r2SCAN ΔSCF on r2SCAN+rVV10 geometries run on bare NiAl(110), surface Ni atom (bonded to 6 Al and 4 Ni, and to N of the adsorbate; level with the adsorbate-free surface's top heavy atom) beside intact adsorbed NH2, coverage 1.08 per nm² (remark: its lab check passed, but had no case like this) finished: EB(Ni 2p3/2) (EF = 0, calibrated to one experimental line) = 852.52 eV, Ni 2p3/2 relative binding energy (substrate line set to zero) = -0.35 eV, initial-state component of the Ni 2p3/2 binding energy shift with respect to the substrate line = -0.11 eV, final-state (screening) contribution to the Ni 2p3/2 binding energy shift from the substrate line = -0.24 eV
PBEsol ΔSCF on r2SCAN+rVV10 geometries run on clean NiSi(010) (Pnma setting, b the shortest axis), surface Ni atom (bonded to 4 Si, and to Cl of the adsorbate; 0.2 Å above the adsorbate-free surface's top heavy atom; one of 2 alike) beside intact adsorbed SiMeCl3, adsorbed at an areal density of 0.89/nm² (remark: its lab check passed, but had no case like this; the thin slab distorts; the surface is metastable, as it has a lower form; its calibration, in a metal, may not carry over; at best metastable, as a reacted form is lower) finished: EB(Ni 2p3/2) (EF = 0, calibrated to one experimental line) = 852.83 eV